Computed values

- gaseous CF3CH=CHCF3, name: (E)-1,1,1,4,4,4-hexafluoro-2-butene: ωB97M-V//ωB97X-D3(BJ) C 2p component of the MO hosting the attached electron after geometry relaxation of the anion 86 %, F 2p component of the MO hosting the attached electron after geometry relaxation of the anion 9 %, √⟨r²⟩ of the excess-electron orbital at the anion's equilibrium structure 1.8 Å
- gaseous CoH(chd), name: (1,3-cyclohexadiene)hydridocobalt: ωB97M-V//ωB97X-D3(BJ) (remark: a ground state's spin is unsure) C 2p component of the MO hosting the attached electron after geometry relaxation of the anion 72 %, H 1s component of the MO hosting the attached electron after geometry relaxation of the anion 9 %, Co 3d component of the MO hosting the attached electron after geometry relaxation of the anion 7 %, fraction of the relaxed anion's excess-electron orbital outside the occupied free-atom shells 9 %, √⟨r²⟩ of the excess-electron orbital at the anion's equilibrium structure 2.1 Å
- gaseous Si(vinyl)F3, name: trifluoro(vinyl)silane: ωB97M-V//ωB97X-D3(BJ) (remark: the ion is at best metastable) C 2p component of the MO hosting the attached electron after geometry relaxation of the anion 81 %, Si 3p component of the MO hosting the attached electron after geometry relaxation of the anion 10 %, fraction of the relaxed anion's excess-electron orbital outside the occupied free-atom shells 6 %, √⟨r²⟩ of the excess-electron orbital at the anion's equilibrium structure 1.9 Å
- gaseous AlH3(CO), name: carbonyltrihydridoaluminium: ωB97M-V//ωB97X-D3(BJ) C 2p component of the MO hosting the attached electron after geometry relaxation of the anion 57 %, O 2p component of the MO hosting the attached electron after geometry relaxation of the anion 26 %, H 1s component of the MO hosting the attached electron after geometry relaxation of the anion 6 %, fraction of the relaxed anion's excess-electron orbital outside the occupied free-atom shells 8 %, √⟨r²⟩ of the excess-electron orbital at the anion's equilibrium structure 1.7 Å